{"formula": "CaSn2O5", "sg": "Cmcm", "case": "at 600 K", "xc": "r2SCAN", "cutoff frequency for 50% of the phonon heat transport in 100 nm grains [cm^-1]": 99, "cutoff frequency for 90% of the phonon heat transport in 100 nm grains [cm^-1]": 418}
{"formula": "Y₂CdGe₂", "sg": "P4/mbm", "xc": "r2SCAN", "thermal pressure slope ∂Pth/∂T along a at 300 K [MPa/K]": 3.3, "thermal pressure coefficient along the b axis at 300 K [MPa/K]": 3.3, "thermal pressure slope ∂Pth/∂T along c at 300 K [MPa/K]": 2.9}
{"formula": "HgCdOSe", "sg": "Pca2₁", "case": "holes", "xc": "r2SCAN + spin-orbit coupling", "remark": "The undoped crystal's own electrons and holes change the coefficient by 10 μV/K or more up to 10²⁰ per cm³ at 300 K, up to 10²¹ at 600 K and up to 10²¹ at 900 K, and the second set's often at heavier doping and lower temperature too. Those values, of which some even have their sign reversed, hang on the overlap, and on giving electrons and holes the same relaxation time. r2SCAN can close a real gap. HSE06 gives these bands a gap of 0.16 eV", "S (600 K, doping 1e+18 cm⁻³) [uV/K]": -48, "S (600 K, doping 1e+19 cm⁻³) [uV/K]": -41, "S (600 K, doping 1e+20 cm⁻³) [uV/K]": 53, "S (600 K, doping 1e+21 cm⁻³) [uV/K]": 135}
{"formula": "FeRhTeO6", "sg": "P42nm", "xc": "r2SCAN+U and HSE06", "strongest IR peak position [cm^-1]": 634, "integrated intensity of the strongest infrared absorption band [km/mol]": 2001, "total IR intensity [km/mol]": 7278, "frequency of the highest polar LO mode [cm^-1]": 752}